First-principles data

When [Bi(NO3)(OH)(H2O)5]⁺ dissolved in water (distorted pentagonal bipyramidal, singlet, ligand bound by 1 O; ligand, in any protonation state: nitrate) is calculated with ωB97M-V/SMD//B3LYP-D4 with no outer waters, the IAO partial charge of Bi is 1.80 e, the IAO fragment charge of the NO3 ligand is -0.85 e, the mean IAO charge of the aqua ligands is 0.12 e, the IAO charge on the hydroxide ligand is -0.54 e and the max q_IAO(H) is 0.432 e.